crystal, case, theory, result
rearranged form of bare β-Si3N4(0001), "recoil ejection of N from the surface, kick 50° from the outward normal at a random open azimuth to the N atom, which has 2 N-Si bonds to the surface and is outermost, 1.50 nm² cell at 0 K, one trajectory after a recoil of 10.76 eV", r2SCAN molecular dynamics, normal component of the N kinetic energy after 6.85 fs 3.70 eV; normal component of the N kinetic energy after 15.08 fs 1.53 eV; normal component of the N kinetic energy after 28.74 fs 0.59 eV; normal component of the N kinetic energy after 53.35 fs 0.22 eV
bare AlN(10-10), "recoil ejection of N from the surface, kick 25° from the outward normal at a random open azimuth to the N atom, which has 3 N-Al bonds to the surface and is outermost, 0.93 nm² cell at 0 K, one trajectory after a recoil of 10.47 eV", r2SCAN molecular dynamics, normal component of the N kinetic energy after 5.4 fs 7.20 eV; normal component of the N kinetic energy after 10.84 fs 4.54 eV; normal component of the N kinetic energy after 18.17 fs 2.40 eV; normal component of the N kinetic energy after 27.54 fs 1.59 eV; normal component of the N kinetic energy after 38.91 fs 1.08 eV; normal component of the N kinetic energy after 54.6 fs 0.81 eV